First-principles data

Calculations on randomly placed Mo vacancies in Mo5Si3 in I4/mcm (6.2 per 100 lattice sites, or 10% of the Mo sites, atoms at rest, averaged over directions) with LDA + Kubo-Greenwood on PBEsol geometries (remark: not checked against measurements; may be somewhat high, as the method gives the perfect crystal a resistivity too) yield a residual (zero-temperature) resistivity of 142 μΩ·cm and a residual electrical resistivity normalized by defect concentration of 23 μΩ cm per % of sites. Calculations on V_CuV_Al in CuAl2 in I4/mcm with RPBE (remark: the same calculation in r2SCAN missed its lab check on diffusion in compounds) yield a defect formation energy (effective), E_f^eff, for the on-stoichiometry crystal at 300 °C of 1.86 eV. Calculations on the Mo/o-Hf0.5Zr0.5O2/Mo stack in short circuit ((001)-oriented Pca2_1 film, (110)-oriented metal) (10 cation planes thick, ordered alloy, bcc Mo strained to fit the film, abrupt single-domain model, polarization counted from cubic fluorite) with r²SCAN+rVV10 (remark: not checked against measurements) yield an E_⊥ in the film (normal to the film plane, negative if opposing P) of -0.9 MV/cm. Calculations on Lu vacancy in LuSi in Cmcm with r²SCAN + dilute-defect thermodynamics with r²SCAN vibrations (remark: this method missed its lab check on diffusion in compounds) yield a lg c_d at thermal equilibrium, 400 °C, stoichiometric material, c_d per lattice site of -15.1, a log10 of the equilibrium defect concentration per lattice site at 400 °C with 0.2 at.% excess Lu of -27.8 and a log10 of the equilibrium defect concentration per lattice site at 400 °C with 0.2 at.% excess Si of -6.6. Calculations on interstitial Ru in a-Si:H with 10 at.% H (charge +2, Fermi level at mid-gap, mean over cells' lowest sites) with DD-PBE0 on r²SCAN geometries (remark: not checked against measurements; a learned potential made the glass; an electronic state is unsure; charge or spin leaves the guest in some cells; the glass settled further in some cells) yield an E_sol (ref. free Ru atom) of -5.71 eV. With RPBE on rescaled rev-vdW-DF2 geometries, we obtain for a single B-for-Si substitution in the terminating Ni/Si plane of NiSi(010) (axes b < a < c) (remark: the same calculation in rev-vdW-DF2 missed its lab check on pure metals; run without spin, though it may be magnetic) a reaction energy of B-for-Si substitution by BH3 gas, with 3/2 H2(g) and solid Si as by-products of 0.01 eV and a segregation energy relative to the equivalent site 5.0 Å below the surface (negative if this site is favored) of -0.37 eV. Calculations on an isolated pair of neutral Te and Os atoms (lowest electronic state found, relative to the separate atoms) with scalar-relativistic LDA (remark: not checked against measurements; lacks spin-orbit coupling, which matters here) yield an interaction energy at a separation of 2 Å of -2.200 eV and an interaction energy at a separation of 2.2 Å of -4.267 eV. Calculations on one N atom replacing one O atom in a-Ga2O3 (charge -1, as a nitride ion, with N bonded to Ga at 1.81 Å, Ga at 1.82 Å, Ga at 1.88 Å) with r²SCAN (remark: a learned potential made the glass) yield a highest harmonic frequency from a partial Hessian of the defect atoms only of 822 1/cm and a net Bader charge of that nitrogen atom of -1.64 e. Calculations on a surface Ge atom (bonded to 4 Ge; 2.9 Å below the surface's top heavy atom; one of 9 alike) of Ge(111), with one Cl on each top Ge atom with r²SCAN+rVV10 yield a minimum Ge–Ge bond length of 2.44 angstrom and a Ge-Ge bond length (max) of 2.45 angstrom. Calculations on the gas-phase RuOF4 + Al(CH3)3 ligand-exchange product complex before dissociation into RuO(CH3)F3 and Al(CH3)2F (singlet) with r²SCAN-D4//ωB97X-D3(BJ) (remark: not checked against measurements) yield a ΔH_298 with respect to the isolated reactants of -320.5 kJ mol⁻¹. Calculations on the reaction Ru(dmbd)(CO)* → Ru(CO)* + dmbd* on Al-terminated RuAl(100) (dmbd: 2,3-dimethylbutadiene) with harmonic transition-state theory on optB88-vdW//rev-vdW-DF2 (remark: the same calculation in rev-vdW-DF2 missed its lab check on barriers; a much lower path may exist; only an estimate, as no saddle converged) yield a log10 of the forward rate constant in s⁻¹ at 200 °C of -0.9, a log10 of the forward rate constant in s⁻¹ at 300 °C of 1.6, a log10 of the forward rate constant in s⁻¹ at 400 °C of 3.4 and a log10 k_b (s⁻¹ per site, unit coverages) at 300 °C of 6.3. Calculations on interstitial N in diamond cubic Si in Fd-3m (net spin 0 μB at charge +1 and 1 μB at charge 0) with DD-r²SCAN (remark: such values missed their lab check) yield an emission bandwidth at 0 K for hole capture by a center of charge 0 of 0.13 eV. With transition-state theory on optB88-vdW//r²SCAN+rVV10, we obtain for the reaction N-H* + HfCp(NMe2)3 → N-Hf(C5H5)(NMe2)2* + HNMe2 (HfCp(NMe2)3 = (cyclopentadienyl)tris(dimethylamido)hafnium) at a full inhibitor layer of pivalic acid (bound by tBuCOOH + NH2* → C5H9O2* + NH3; 3.4 per nm²) on amorphous Si3N4 with surface densities of 4.3 NH2 and 4.3 NH per nm² (1.16 nm² cell, gas at 10 Pa) (remark: not checked against measurements; from a constrained structure, not a true saddle; its edge-sharing tetrahedra may be unusually reactive; one patch of a glass that a learned potential made; the slab has a lower form; with estimated vibrations) a log10(k/s⁻¹) from the adsorbed state at 250 °C of -90.1. With r²SCAN on HSE06 geometries, we obtain for a Ni interstitial defect in 4H-SiC (4H polytype, charge +2, spin 1, about C3v symmetry, nucleus: C with 4 Si at 1.88 to 1.90 Å, 5.0 Å from the atom with the most spin, mean of 6 alike) a ∫(ρ↑ − ρ↓) dV over the atom's Voronoi cell of 0.005 electrons. Calculations on an antiparallel bilayer of MoS2 in AbA CbC stacking (sites lettered from the bottom, anions in capitals) with optB86b-vdW (remark: not checked against measurements) yield an E_VBM − E_vac (top side) of -5.718 eV and a CBM vs. vacuum (top surface) of -4.363 eV. With a collision-limit estimate on ωB97M(2)//PBE0-D3(BJ), we obtain for the gas-phase reaction SnH3(OtBu) → SnH3 + OtBu (remark: not checked against measurements) an upper-limit estimate of log10(k_∞ / s⁻¹) at T = 200 °C of -18.5, an upper-limit estimate of log10(k_∞ / s⁻¹) at T = 300 °C of -12.0 and an upper-limit estimate of log10(k_∞ / s⁻¹) at T = 400 °C of -7.5. Calculations on dissociative electron ionisation of an isolated CH2Br2 molecule into CHBr2⁺, atomic hydrogen and 2 outgoing electrons with B2GP-PLYP-D3(BJ)//ωB97X-D3(BJ) (remark: this method's mean absolute error is over its lab check's limit) yield a thermodynamic threshold (T = 0 K) of 12.07 eV. Calculations on the gas-phase dissociative electron attachment e⁻ + CaBr → Ca + Br⁻ with PBE0-D3(BJ)//ωB97X-D3(BJ) (remark: not checked against measurements) yield a thermodynamic threshold (T = 0 K) of 0.43 eV. Calculations on the gas-phase dissociation ZrMe3⁺ → ZrMe2⁺ + CH3 with ωB97M-V//ωB97X-D3(BJ) (remark: not checked against measurements) yield a D(0 K) of 3.06 eV. Calculations on interstitial H next to interstitial N in monoclinic HfO2 in P21/c (net spin 0 μB at charge +2 and 1 μB at charge +1, in a metastable form at charge +1) with HSE06 (remark: one charge is never the lowest (negative U)) yield a (2+/1+) double donor level above the valence band of 5.03 eV and a (2+/1+) double donor level below the conduction band of 0.69 eV. Calculations on CsRh2As2 in I4/mmm (r2SCAN structure) with LAK + Boltzmann transport with a constant mean free path (remark: the same calculation in r2SCAN missed its lab check; so anisotropic that a polycrystal's value can lie far from the mean) yield an apparent carrier density 1/(e·abs(⟨R_H⟩)) at 295 K of 0.735 ×10²² cm⁻³ and a μ_H/λ at 295 K (mean free path λ in nm) of 3.11 cm²/(V s). Calculations on the extrinsic SF on (111) in AlAs in F-43m with HSE06 on r²SCAN geometries yield an electron potential-energy step across the fault, towards the cation face of 0.052 eV. With r²SCAN, we obtain for vacancy-assisted Ru migration in TaC in Fm-3m (on Ta's site, paired with a vacancy of Ta) (remark: this method missed its lab check) an activation energy of diffusion at a fixed vacancy concentration of 4.48 eV. Calculations on an O atom (bonded to 3 In at 2.09 to 2.15 Å) in amorphous In-Ga-Zn oxide (In:Ga:Zn = 3:1:1) (defect-free, quenched sample 3) with r²SCAN with semicore states (remark: such values missed their lab check; a learned potential made the glass) yield a ¹⁷O quadrupole coupling C_Q (eQV_zz/h) of 3.96 MHz. Calculations on a full inhibitor layer of hexamethyldisilazane (bound by SiMe3(NHSiMe3) + H* → SiC3H9* + SiC3H11N) on amorphous Al2O3 with 7.2 OH per nm² (1.11 nm² cell, 2.7 molecules per nm²) with HSE06-D3(BJ)//r²SCAN+rVV10 (remark: r2SCAN+rVV10 missed its lab check on layers' densities and losses; one patch of a glass that a learned potential made; the slab has a lower form; this layer may not form) yield a mean energy of reaction per molecule of -0.94 eV and a reaction energy for re-adsorption of the most weakly bound molecule of -0.83 eV. With GGA-PBEsol, we obtain for MnP-type MoAs in Pnma (r2SCAN structure, axes b < a < c) a specific Sharvin conductance, (001) plane of 0.330 ×10¹⁵ S/m², a specific Sharvin conductance, (100) plane of 0.473 ×10¹⁵ S/m², a specific Sharvin conductance, (010) plane of 0.429 ×10¹⁵ S/m², a specific Sharvin conductance, (110) plane of 0.442 ×10¹⁵ S/m², a specific Sharvin conductance, (101) plane of 0.412 ×10¹⁵ S/m² and a specific Sharvin conductance, (011) plane of 0.415 ×10¹⁵ S/m². Calculations on the splitting of Al(CH3)F* into AlF* and CH3* on the Al3Ta(110) surface with aluminum as the outermost layer with optB88-vdW//rev-vdW-DF2 (remark: the same calculation in rev-vdW-DF2 missed its lab check; the saddle has no imaginary mode on a rigid slab) yield a transition-state energy relative to the adsorbed reactant of 0.90 eV. With LDA, we obtain for Pca2₁ ZrO2 with an uncompensated oxygen-vacancy concentration of 3.12% of the O sublattice ((111) film at +2% biaxial strain, Zr32O62 cell, single domain, axis 1 the long one and 3 along the polarization as counted from fluorite) (remark: not checked against measurements) an out-of-plane d33,f of a substrate-clamped film of -0.53 pm/V. Calculations on Si substituting for Sc at the coincidence interface of Al3Sc(111) with Ti(0001) (one solute atom per 0.87 nm², matched at 1:4 surface cells, rotated by 0°, Ti strained by -1.6% and -1.6%) with GGA-PBEsol (remark: the same calculation in r2SCAN missed its lab check; an idealized interface, with no sites tried inside the Ti; the conductor would break within itself first) yield a change in ideal work of separation per segregant atom, Rice-Wang thermodynamic model, segregant on the Ti fracture surface (negative if embrittling) of 0.93 eV. With rev-vdW-DF2, we obtain for C2H6 adsorbed on Mo(110) (remark: this method missed its lab check) an adsorbate binding energy (negative = attractive) of -0.25 eV and a formation energy referenced to gas-phase CH4 and H2 of 0.46 eV. With PBE0-D3(BJ)//ωB97X-D3(BJ), we obtain for I atom elimination from GaH2I upon gas-phase electron capture to leave the GaH2⁻ anion (remark: not checked against measurements) a thermodynamic threshold (T = 0 K) of 2.17 eV. With r²SCAN + T-matrix and Boltzmann transport, we obtain for a substitutional Au impurity at the Ge site in zinc-blende GeSi (ordered model, charge -1, no free-carrier scattering, 1e20 defects/cm³, 300 K, relaxation-time approximation) (remark: this method missed its lab check on dopants that give free carriers; rough, as its electronic state depends on the k-points; the real, disordered material conducts heat much less well; sensitive to a small gap between the defect's levels) a frequency below which phonons carry 50% of the heat of 2.4 THz and a phonon mean free path Λ corresponding to a normalized cumulative thermal conductivity of 50% of 66 nm.